formula & space group & system & method & result \\
\hline
TiTa3Co7Cu & P3m1 & Ni dopant on a Co site (next to 6 Co), 1 out of 21 & PBEsol & density of states within about 0.4 eV of the Fermi energy 1.349 states/eV per atom; spin polarization P close to the Fermi level -8.32 %; net μ_spin per cell 5.433 Bohr magnetons; highest spin moment of any atom 0.776 Bohr magnetons \\
γ′-TaCo3 & - & Bi dopant on a Ta site, 1 out of 8 & PBEsol & density of states within about 0.4 eV of the Fermi energy 1.143 states/eV per atom \\
AgCuPS4 & I-4 & neutral Ag vacancy, simulation box of 35 atoms & r²SCAN+D4 & density of states within about 0.4 eV of the Fermi energy 0.593 states/eV per atom \\
Zr3TaSe8 & - & P dopant on a Se site (site 4 of 4) in a sheet, 12.5% P-doped & LDA & density of states within about 0.4 eV of the Fermi energy 0.199 states/eV per atom \\
TiPtTe4 & P-3m1 & neutral Te vacancy (next to 3 Pt), 24-atom cell & r²SCAN+SOC & density of states within about 0.4 eV of the Fermi energy 0.514 states/eV per atom \\
Sr2AuCu3Sn4 & P-4m2 & - & r²SCAN+SOC & density of states within about 0.4 eV of the Fermi energy 0.400 states/eV per atom \\
LiNiH3 & R-3m & - & HSEsol & density of states within about 0.4 eV of the Fermi energy 0.112 states/eV per atom \\
Sr2IrAuC & P4/mmm & B substituting for C, 1 in 6 & r²SCAN & density of states within about 0.4 eV of the Fermi energy 0.356 states/eV per atom \\
LuIr3B2 & P6/mmm & Sr dopant on a Lu site, 1 out of 6 & r²SCAN & density of states within about 0.4 eV of the Fermi energy 0.308 states/eV per atom \\
TaNb2Si2 & P4/mbm & - & r²SCAN & density of states within about 0.4 eV of the Fermi energy 0.510 states/eV per atom \\
cubic Laves phase TiCo2 & - & As dopant on a Ti site, 1 out of 8 & PBEsol+SOC & density of states within about 0.4 eV of the Fermi energy 1.460 states/eV per atom; net μ_spin per cell 9.246 Bohr magnetons; highest spin moment of any atom 0.742 Bohr magnetons; highest atom-resolved orbital moment mL in absolute value 0.049 Bohr magnetons \\
Ba3Pd2Ag7 & C2/m & neutral Ag self-interstitial, simulation box of 36 atoms & TM & density of states within about 0.4 eV of the Fermi energy 0.469 states/eV per atom \\